crystal & system & theory & B-Br distance (bond that the reaction breaks) [Å] & B-Br Mayer bond order (bond that the reaction breaks) & Al-H distance (bond that the reaction breaks) [Å] & Al-H Mayer bond order (bond that the reaction breaks) & B-H distance (bond that the reaction forms) [Å] & B-H Mayer bond order (bond that the reaction forms) \\
\hline
the reactant complex of the gas-phase ligand exchange BHBr2 + AlH3 → BH2Br + AlH2Br & singlet & ωB97X-D3(BJ) & 1.95 & 1.23 & 1.76 & 0.40 & 1.28 & 0.55 \\